First-principles data

We ran ωB97M-V//r²SCAN+rVV10 on the reaction O-H* + MoO2Cl2 → O-MoO2Cl* + HCl at a full inhibitor layer of trimethoxy(propyl)silane (bound by Si(nPr)(OMe)3 + H* → SiC5H13O2* + CH4O; 2.8 per nm²), less one molecule per cell, on amorphous SiO2 with 4.1 OH per nm² (1.45 nm² cell) (remark: not checked against measurements; one patch of a glass that a learned potential made; the slab has a lower form) and found that its ETS − E(separated reactants) is 0.05 eV, its activation barrier from the adsorbed state is 0.91 eV, its reaction energy to the adsorbed products, relative to the separated reactants is -0.69 eV and its ΔEr for non-interacting reactants going to non-interacting products is -0.35 eV.
We ran ωB97M-V//r²SCAN+rVV10 on the reaction [C2H3O2]* + Hf(OiPr)4 → OiPr* + [C2H3O2]Hf(OiPr)3 (Hf(OiPr)4 = tetraisopropoxohafnium) at a full inhibitor layer of acetic acid (bound by AcOH + NH2* → C2H3O2* + NH3; 4.3 per nm²) on amorphous Si3N4 with 4.3 NH2 and 4.3 NH per nm² (1.16 nm² cell) (remark: not checked against measurements; its edge-sharing tetrahedra may be unusually reactive; one patch of a glass that a learned potential made; the slab has a lower form) and found that its ETS − E(separated reactants) is 0.95 eV, its reaction energy to the adsorbed products, relative to the separated reactants is -0.35 eV and its ΔEr for non-interacting reactants going to non-interacting products is -0.39 eV.
We ran r²SCAN+rVV10 on the reaction Si-N + H2O → Si-OH + H-N of one molecule with one Si-N bond in hydrogenated amorphous silicon nitride (SiN:H) with 20% H (modelled as Si44N62H26) (mean over 3 typical bonds) (remark: barely checked against measurements; the glass is a bond-switching model; probably about 0.2 eV too low, to judge by coupled cluster on molecules; many such bonds gave no path; at some sites the attacked bond doesn't fully break; at some sites it includes a lasting rearrangement of the glass) and found that its TS energy (relative to the isolated molecule and bare glass) is 1.87 eV.
We ran r²SCAN+rVV10 on the reaction Ru(EtCp)2 → C14H17Ru* + H* (by C-H scission; Ru(EtCp)2 = bis(ethylcyclopentadienyl)ruthenium) at a full inhibitor layer of acetic acid (bound by AcOH → C2H3O2* + ½ H2; 6.7 per nm²), less one molecule per cell, on Cu (111), bare (surface cell area 1.48 nm²) (remark: not checked against measurements; an unconfirmed saddle; the inhibitors move aside, over an unknown barrier) and found that its ETS − E(separated reactants) is 1.02 eV, its activation barrier from the adsorbed state is 1.76 eV and its shift of the transition-state energy by the inhibitor, inhibited less uninhibited surface, each at its best site is 1.06 eV.